Simulation summary

Calculations on Pt on Ge's site in diamond-cubic Ge (Fd-3m) (net spin 1 μB at charge +1 and 0 μB at charge 0) with DFT (r2SCAN) (remark: the spin is unsure; such values missed their lab check) yield a relaxation energy in charge state +1, from the equilibrium geometry of charge state 0 of 0.06 eV, a HR factor, q = +1, starting at the q = 0 geometry of 7.8, an effective harmonic phonon energy of the q = +1 potential energy curve in the +1/0 configuration coordinate diagram of 8 meV, a relaxation energy in charge state 0, from the equilibrium geometry of charge state +1 of 0.03 eV, a HR factor, q = 0, starting at the q = +1 geometry of 3.6 and an effective harmonic phonon energy of the q = 0 potential energy curve in the +1/0 configuration coordinate diagram of 7 meV.
With DD-r2SCAN, we obtain for a N<sub>i</sub> center in monoclinic HfO<sub>2</sub> (spin magnetic moments of 1 and 0 μB in charge states 0 and -1, respectively) (remark: such values missed their lab check) a relaxation energy in charge state 0, from the equilibrium geometry of charge state -1 of 1.66 eV, a HR factor, q = 0, starting at the q = -1 geometry of 57, an effective harmonic phonon energy of the q = 0 potential energy curve in the 0/-1 configuration coordinate diagram of 26 meV, a relaxation energy in charge state -1, from the equilibrium geometry of charge state 0 of 1.82 eV, a HR factor, q = -1, starting at the q = 0 geometry of 45 and an effective harmonic phonon energy of the q = -1 potential energy curve in the 0/-1 configuration coordinate diagram of 37 meV.